Q: What does PBEsol on rescaled r²SCAN geometries give for cleavage fracture on a (111) plane decorated with Be_Rh substitutional defects in cubic rhodium (Rh) (space group Fm$\bar{3}$m) (Be areal density 4.0 nm⁻², i.e. 1 per 4 in-plane primitive cells, uncharged cell, interlayer spacing 2.19 Å at the cut) (remark: not checked against measurements; may be of another magnetic state)?
A: The relaxed work of separation (both faces together) is 4.83 J/m².

Task: estimate the LAK on r²SCAN geometries result for an O atom (bonded to 1 In, 2 Ga and 1 Zn; 3.65 Å from the defect) at an O vacancy holding two H (charge +2; as one H on metal and a hydroxyl; the missing O was bonded to 1 Ga and 3 Zn; nearest metals Zn at 1.8 Å, Zn at 1.9 Å, Zn at 2.7 Å, Ga at 3.1 Å and In at 3.4 Å) in InGaZnO$_{4}$ (amorphous) (remark: such values missed their lab check; a learned potential made the glass).
Answer: quadrupole coupling C_Q of ¹⁷O 2.99 MHz

Task: estimate the r²SCAN+rVV10//rev-vdW-DF2 result for the dissociation of SiClN(C(CH$_{3}$)(NCH$_{3}$))(CH$_{3}$)* into Me-amd* and SiCl* on Ni/Si-terminated NiSi(111) (Me-amd: N,N'-dimethylacetamidinate) (remark: the same calculation in rev-vdW-DF2 missed its lab check; no saddle, as the path falls straight to the products).
Answer: energy of the proposed path's top above the adsorbed reactant 0.00 eV

Task: estimate the HSE result for F on C's site next to P on Si's site in 4H-SiC (space group P63mc) (in its lowest form at each charge) (remark: not checked against measurements).
Answer: transition level above the valence band top at a hydrostatic volume change of -1.5% (+1/0) 2.459 eV, transition level above the valence band top at a hydrostatic volume change of +1.5% (+1/0) 2.464 eV and transition level above the valence band top at +1% strain under uniaxial stress along [100] in the most favourable orientation (+1/0) 2.459 eV